{"compound": "Rh-Sn compound RhSn₂", "space_group": "I4/mcm", "system": "(001)-plane biaxial strain: +2%", "method": "DFT-HSE06", "density of electronic states g(E) within roughly 0.2 eV on either side of the Fermi level [states/eV per atom]": 0.288, "avg. in-plane stress (+ = tension) [GPa]": 4.862}
{"compound": "MgVO3", "space_group": "Cmcm", "system": "-0.8% biaxial strain in the (100) plane", "method": "PBEsol+DMFT", "largest local d moment surviving at long times in the paramagnet [Bohr magnetons]": 1.008, "maximum equal-time d-shell moment [Bohr magnetons]": 1.585}
{"compound": "AlCdSiN₃", "space_group": "P2₁", "system": "+3% biaxial (100) strain at constant perpendicular cell length", "method": "DFT-PBEsol", "E_strained − E_unstrained [meV atom⁻¹]": 27.32, "avg. in-plane stress (+ = tension) [GPa]": 12.14}
{"compound": "YRu2P2", "space_group": "I4/mmm", "method": "MS-PBEl", "density of electronic states g(E) within roughly 0.2 eV on either side of the Fermi level [states/eV per atom]": 0.357}
{"compound": "As4S3O", "space_group": "P1", "system": "+1.5% biaxial strain in the (001) plane", "method": "DFT (LDA)", "E_strained − E_unstrained [meV atom⁻¹]": 2.462, "avg. in-plane stress (+ = tension) [GPa]": 1.260}
{"compound": "wurtz-stannite CdCu₂SiS₄", "system": "+1.5% strain along [010], no Poisson relaxation", "method": "M05-2X", "computed band gap [eV]": 5.01, "experimental value": "unstrained CdCu2SiS4 (orthorhombic, Pmn21): band gap = 2.45 eV"}
{"compound": "TaNbV4", "space_group": "F-43m", "method": "rVV10", "atomic volume [A^3/atom]": 15.4}
{"compound": "TaMoCo2", "space_group": "Cmmm", "method": "PET-OMAD-S (machine-learned potential)", "atomic volume [A^3/atom]": 13.1}
{"compound": "Fe₂Sr₂OSe₂F₂", "space_group": "I4/mmm", "system": "at p = 12 GPa", "method": "DFT-PBEsol", "remark": "doubtful: two programs disagree under PBEsol", "density of electronic states g(E) within roughly 0.2 eV on either side of the Fermi level [states/eV per atom]": 0.477, "degree of spin polarisation around E_F [%]": -9.75}
{"compound": "BaMgS2O8", "space_group": "R-3", "system": "+2.4% biaxial strain in the (10-10) plane", "method": "DFT-r2SCAN", "static relative permittivity": 8.2}
{"compound": "SnV₄N₂O", "space_group": "P-6m2", "method": "DFT-PBEsol", "formation energy per atom [eV/atom]": -1.12}
{"compound": "Sc3Ru2Al", "space_group": "P4/mmm", "method": "DFT-HSE06", "density of electronic states g(E) within roughly 0.2 eV on either side of the Fermi level [states/eV per atom]": 0.393, "polycrystalline shear modulus in the Voigt-Reuss-Hill approximation [GPa]": 66.35, "modulus of elasticity (Hill average) [GPa]": 168.6, "elastic modulus C11 [GPa]": 230.7, "elastic modulus C12 [GPa]": 70.03, "elastic modulus C13 [GPa]": 81.83}
{"compound": "Zn-Ga compound Zn₂Ga", "space_group": "P-3m1", "method": "DFT-PBEsol", "average Fermi velocity [10⁵ m/s]": 12.39, "free-carrier plasma energy averaged over all directions [eV]": 10.38, "ab-plane unscreened plasma frequency [eV]": 11.09, "unscreened plasma frequency along c [eV]": 8.817, "orientation-averaged ρλ product [10⁻¹⁶ Ω m²]": 7.027, "in-plane ρλ product [10⁻¹⁶ Ω m²]": 6.402}
{"compound": "Au-Ag-Cu compound Au₂AgCu", "space_group": "Cmmm", "method": "HSE03+SOC", "computed band gap [eV]": 0.00}
{"compound": "magnesium titanium nitride (MgTiN₂)", "space_group": "Pmmn", "method": "DFT-PBEsol", "computed band gap [eV]": 0.70}
{"compound": "BaTiNb2O8", "space_group": "P-3m1", "system": "-1.5% uniaxial strain along [11-20]", "method": "DFT-r2SCAN", "atomic volume [A^3/atom]": 16.9}